Calculated properties

MoAl₂ (112̄0) surface (P6₂22) by r²SCAN (remark: perhaps lowered by a distortion) -> surface formation energy 1.74 J/m2
Ba₂CdTaO₆ (Fm3̄m) by r²SCAN -> enthalpy of formation -2.66 eV per atom
AgGe₂Br₅ (201) surface (C2/m) by r2SCAN+rVV10 -> surface formation energy 0.18 J/m2
LaP₃N₆ (Pa3̄) by HSE -> calculated band gap 4.77 eV
β-GaSe by r2SCAN with independent particles and HSE06's gap, at long wavelengths -> static birefringence Δn (IPA) 0.020, independent-particle refractive index in the long-wavelength limit 2.70; vs expt.: GaSe (phase not stated): size of the birefringence = 0.35 (at 1000 nm, approximate value), refractive index = 3 (at 514 nm)
AcZrNbO₆ (P2/m) by PBE0 -> enthalpy of formation -3.36 eV per atom
K₄PtHf₄O₁₂ (P3̄m1) by r²SCAN -> volume 13.8 Å^3/atom
Mn₄Al₃Si₅ (P4mm), double counting: fixed, bands: r2scan, kelvin: 600 by r2SCAN+DMFT at 600 K with a fixed double counting (remark: with mostly assumed scattering) -> κe(600 K) from paramagnetic DMFT 3.8 W/mK
Al₃BC (P6₃/mmc) by HSE -> calculated band gap 0.99 eV
chalcopyrite AgInTe₂ by HSE -> calculated minimum direct energy gap 0.95 eV; vs expt.: smallest direct gap = 1.12 eV (300 K, absorption)
CuPd₃O₄ (Pnnm), temperature: 300 by Boltzmann equation in PET-MAD, on a structure that the potential relaxed and DFT didn't -> wave-like tunneling fraction of κL at 300 K from the Boltzmann transport equation with a machine learning potential 0.86 %, 4ph share of the total scattering rate of heat-carrying phonons at 300 K (phonon BTE with an ML potential) 7.7 %, phonon mean free path at 50% cumulative lattice thermal conductivity at 300 K (BTE, machine-learning potential) 106.1 nm, aa component of the lattice thermal conductivity tensor at 300 K (phonon Boltzmann equation, ML interatomic potential) 32.52 W/mK, lattice contribution to the thermal conductivity along b at 300 K (Boltzmann transport, ML interatomic potential) 34.39 W/mK, lattice thermal conductivity along [001] at 300 K obtained by solving the BTE with MLIP force constants 38.34 W/mK
FeBe4Al (F-43m) by GGA-PBEsol -> shear modulus of elasticity 139 GPa, elastic modulus 322 GPa
Pb₃Ga₄Al₆GeO₂₀ (C2/m) by r²SCAN -> net magnetic moment μ 0.00 μB/atom
LiBeN (P21/c) by vdW-DF3-opt2 -> D_calc 1.98 g/cm3, formation energy with respect to competing phases 46 meV per atom
NO₂F (201) surface (Cmc2₁) by r2SCAN+rVV10 -> surface formation energy 0.15 J/m2
SrCuO₂ (Cmcm) by Boltzmann equation in r2SCAN+U (remark: without scattering by spins) -> κL,max/κL,min at 300 K from the r²SCAN+U phonon BTE 2.16, lattice thermal conductivity along the least conductive direction at 300 K (BTE, r2SCAN+U) 5.23 W/mK, Tr(κph)/3 at 300 K from the phonon Boltzmann equation at the r2SCAN+U level 7.62 W/mK, orientationally averaged lattice contribution to the thermal conductivity for a crystallite size of 20 nm at 300 K (DFT+U, r2SCAN functional) 3.4 W/mK